Calculated properties

formula; symmetry; functional; result; observed
zinc sulfate; Pnma; HSE06; "calculated least direct gap 6.25 eV; density 3.83 g/cm³; energy above competing phases 27 meV/atom"; density = 3.883 g/cm³ (zinkosite, 298 K)
wolframite-type gallium tantalate; -; HSE06; "calculated least direct gap 5.41 eV; density 8.22 g/cm³; energy above competing phases 9 meV/atom"; -
niobium pentoxide; Pnma; HSE06; calculated least direct gap 4.46 eV; Nb2O5 (orthorhombic, Pbam): band gap = 3.5 eV
red lead; P-42_1c; r2SCAN; calculated least direct gap 1.92 eV; -
kyanite-type Al2GeO5; P-1; HSE06; "calculated least direct gap 6.16 eV; calculated band gap with spin-orbit coupling 6.08 eV; density 4.43 g/cm³; energy above competing phases -17 meV/atom"; -
Ga10 S8 Se12 Zn5; I-4; r2SCAN+rVV10; calculated least direct gap 1.93 eV; -
Na2Zn7Sn2As8; Pmmn; HSE06; calculated least direct gap 0.45 eV; -
magnesium metasilicate; Pbcn; HSE06; "calculated least direct gap 6.63 eV; density 3.08 g/cm³; energy above competing phases 7 meV/atom"; "density = 3.1 g/cm³ (protoenstatite, theoretical density); MgSiO3 (enstatite, Pbca): band gap = 8.8 eV (300 K, normal-incidence specular reflectance)"
Co1 O4 Os1; C2/m; HSE06; "calculated least direct gap 1.03 eV; density 8.23 g/cm³; energy above competing phases 81 meV/atom"; -
Mg3W2O10; Pbcn; r2SCAN+U; calculated least direct gap 1.11 eV; -
zircon-type yttrium orthovanadate; -; HSE06; calculated least direct gap 4.49 eV; band gap = 3.8 eV
Li2BeO2; I-42d; HSE06; calculated least direct gap 7.48 eV; -
Ca7 N10; C2/m; HSE06; calculated least direct gap 0.79 eV; -
K1 Mn1 O5 P1; Pna2_1; r2SCAN+U; calculated least direct gap 1.64 eV; -
Ba1 O4 Sr1; C2/m; HSE06; "calculated least direct gap 4.08 eV; calculated band gap with spin-orbit coupling 4.07 eV"; -
Fe1 La2 Na1 O6; P2_1/c; r2SCAN+U; calculated least direct gap 1.76 eV; -